DFT results

Ir2InO6 [P-31m], neutral N interstitial, 27-atom cell | mBEEF | density of states within about 0.4 eV of the Fermi level 0.489 states/eV per atom | spin polarisation near the Fermi level -21.87 % | net spin moment of the cell 5.554 μB | largest spin moment on one atom 0.829 μB
CsKAgSb [#40], (110) surface, 12.8 Å film | HISS | electron affinity 2.70 eV